DFT results

formula	system	theory	remark	ω_harm of the guest (highest mode, fixed host) [1/cm]	guest harm. vib. freq. (2nd highest, glass fixed) [1/cm]	rigid-host harmonic frequency ω of guest mode 3 (in descending order of frequency) [1/cm]	guest harm. vib. freq. (4th highest, glass fixed) [1/cm]	guest harm. vib. freq. (5th highest, glass fixed) [1/cm]	guest harm. vib. freq. (6th highest, glass fixed) [1/cm]
TiSi2O6 with an amorphous structure	one H2O molecule, at one cell's bottleneck, in a ring of 4 Ti, 5 Si and 9 O atoms, centred 1.92 Å from the nearest atom of the undisturbed glass, closest contact H to O 2.21 Å, at the transition state	r2SCAN+rVV10	a learned potential made the glass; a lower path may be missing	3800	3670	1620	630	470	360